First-principles data

aqueous cleavage of the Ge-O bond of Ge(OH)3-OSiH3 (a cluster model of SiGe's oxide) by water (helped by NH3), microsolvated by 3 extra waters, 1 mol/L etchant, associative route
functional: ωB97M-V/SMD//B3LYP-D4
remark: this method missed its lab check
Gibbs energy of the reactant complex relative to the separated reactants (25 °C): 26.2 kJ/mol
Gibbs energy of the first transition state relative to the separated reactants (Ge-O forms and H transfer, 25 °C): 30.4 kJ/mol
Gibbs energy of the intermediate relative to the separated reactants (adduct, 25 °C): 8.2 kJ/mol
Gibbs energy of the second transition state relative to the separated reactants (Ge-O breaks, 25 °C): 41.4 kJ/mol
Gibbs energy of the product complex relative to the separated reactants (25 °C): 22.1 kJ/mol

the aqueous cleavage of the Si-O bond of Si(OSiH3)3-OH (a cluster model of SiO2) by F⁻ with NH4⁺, 3 further explicit waters, etchant at 1 mol/L, its parts already together, associative path
functional: ωB97M-V/SMD//B3LYP-D4
remark: this method missed its lab check
Gibbs energy of the reactant complex relative to the separated reactants (25 °C): 16.2 kJ/mol
Gibbs energy of the first transition state relative to the separated reactants (Si-F forms, 25 °C): 40.7 kJ/mol
Gibbs energy of the first intermediate relative to the separated reactants (adduct, 25 °C): 21.7 kJ/mol
Gibbs energy of the second intermediate relative to the separated reactants (adduct, 25 °C): 47.9 kJ/mol
Gibbs energy of the third transition state relative to the separated reactants (Si-O breaks, 25 °C): 65.1 kJ/mol
Gibbs energy of the product complex relative to the separated reactants (25 °C): 24.0 kJ/mol